When Cl diffusion along the Σ3(112)[1-10] symmetric tilt GB in fcc Ir is calculated with r²SCAN (remark: this method missed its lab check), the substitutional Cl energy relative to the most stable Cl site there is 0.00 eV, the excess energy of the Cl_Ir–V_Ir defect complex over the most favorable Cl state there is 0.57 eV and the relative energy of the Cl interstitial or interstitialcy, referenced to the most stable Cl state there is 2.00 eV.

When Cl diffusion along the coincidence interface of Mo(001) with TiN(001) (periodic interface cell with 8:9 surface cells, 45° between the lattices, TiN strain -0.7% × -0.7%) is calculated with PBEsol (remark: the same calculation in r2SCAN missed its lab check; an idealized interface), the substitutional Cl energy relative to the most stable Cl site there is 0.00 eV, the excess energy of the Cl_Mo–V_Mo defect complex over the most favorable Cl state there is 0.44 eV and the relative energy of the Cl interstitial or interstitialcy, referenced to the most stable Cl state there is 1.18 eV.